Simulation summary

- ordered Ba0.25Ca0.75O (C2/m, No. 12): PBE+D3(BJ) (remark: doubtful: it includes the strain energy of another functional's geometry) E_form -2.9 eV/atom
- NbMoC (P4/nmm): MACE-MPA-0 (machine-learned potential) E_form -0.4 eV/atom